reaction RhF$_{2}$(OH)(g) + e⁻ → RhF$_{2}$⁺(g) + OH⁻(g) + e⁻
functional: PBE0-D3(BJ)//ωB97X-D3(BJ)
remark: not checked against measurements
thermochemical threshold energy at 0 K: 11.10 eV

ionizing collision of an electron with a free C$_{2}$F$_{2}$ molecule producing C$_{2}$F + F⁺ + 2e, parent molecule: difluoroacetylene
functional: r²SCAN-D4//ωB97X-D3(BJ)
thermochemical threshold energy at 0 K: 22.73 eV

gas-phase dissociative ionization e⁻ + Mn(iPr-amd) → Mn + iPr-amd⁺ (rearranged) + 2 e⁻, iPr-amd: N,N'-diisopropylacetamidinato
functional: PBE0-D3(BJ)//ωB97X-D3(BJ)
remark: not checked against measurements
thermochemical threshold energy at 0 K: 8.50 eV

F atom elimination from MoHF$_{2}$ upon gas-phase electron capture to leave the MoHF⁻ anion
functional: ωB97M-V//ωB97X-D3(BJ)
remark: not checked against measurements
thermochemical threshold energy at 0 K: 4.16 eV

the gas-phase dissociative ionization e⁻ + CrO2H2 → CrO2H⁺ (rearranged) + H + 2 e⁻
functional: B2GP-PLYP-D3(BJ)//ωB97X-D3(BJ)
remark: not checked against measurements; the double hybrid and the other functionals disagree; spin-contaminated
thermochemical threshold energy at 0 K: 10.86 eV

the gas-phase dissociative ionization e⁻ + PtF6 → PtF5⁺ + F + 2 e⁻
functional: B2GP-PLYP-D3(BJ)//ωB97X-D3(BJ)
remark: not checked against measurements
thermochemical threshold energy at 0 K: 15.16 eV

gas-phase dissociative electron attachment e⁻ + MgCl(OEt) → Mg(OEt) + Cl⁻
functional: B2GP-PLYP-D3(BJ)//ωB97X-D3(BJ)
remark: not checked against measurements
thermochemical threshold energy at 0 K: 1.21 eV

the gas-phase ion-pair formation e⁻ + RuO3F → RuO2F⁺ + O⁻ + e⁻
functional: ωB97M-V//ωB97X-D3(BJ)
remark: not checked against measurements; unsure, as CCSD(T) disagrees; the double hybrid and the other functionals disagree; a ground state's spin is unsure
thermochemical threshold energy at 0 K: 12.37 eV

gas-phase dissociative ionization e⁻ + c-C4H8 → C4H7⁺ (SMILES [CH]1CCC1) + H + 2 e⁻, parent molecule: cyclobutane
functional: B2GP-PLYP-D3(BJ)//ωB97X-D3(BJ)
remark: this method's mean absolute error is over its lab check's limit
thermochemical threshold energy at 0 K: 11.01 eV

gas-phase ion-pair formation e⁻ + SiMeF → SiMe⁺ + F⁻ + e⁻
functional: CCSD(T)//ωB97X-D3(BJ)
remark: not checked against measurements
thermochemical threshold energy at 0 K: 9.99 eV

dissociative electron ionisation of an isolated TaF$_{2}$(OH) molecule into TaF(OH)⁺, atomic fluorine and 2 outgoing electrons
functional: CCSD(T)//ωB97X-D3(BJ)
remark: not checked against measurements
thermochemical threshold energy at 0 K: 14.05 eV

gas-phase dissociative electron attachment e⁻ + Mo(SiMe3)F5 → MoF5 + SiMe3⁻
functional: PBE0-D3(BJ)//ωB97X-D3(BJ)
remark: not checked against measurements; the neutral has a lower form
thermochemical threshold energy at 0 K: 0.69 eV

electron-impact fragmentation of HfOBr gas into the cation HfBr⁺ and the atomic anion O⁻
functional: ωB97M-V//ωB97X-D3(BJ)
remark: not checked against measurements; spin-contaminated
thermochemical threshold energy at 0 K: 12.82 eV

gas-phase dissociative electron attachment e⁻ + MoO2Me → Mo(O)Me⁻ + O
functional: B2GP-PLYP-D3(BJ)//ωB97X-D3(BJ)
remark: not checked against measurements; a ground state's spin is unsure; spin-contaminated
thermochemical threshold energy at 0 K: 5.81 eV

gas-phase dissociative electron attachment e⁻ + AlH2(iBu) → AlH2⁻ + iBu
functional: PBE0-D3(BJ)//ωB97X-D3(BJ)
remark: not checked against measurements
thermochemical threshold energy at 0 K: 2.15 eV

formation of rearranged Al(O$_{2}$CH)$_{2}$⁻ and neutral O$_{2}$CH by DEA to gaseous Al(O$_{2}$CH)$_{3}$
functional: r²SCAN-D4//ωB97X-D3(BJ)
remark: not checked against measurements
thermochemical threshold energy at 0 K: 4.35 eV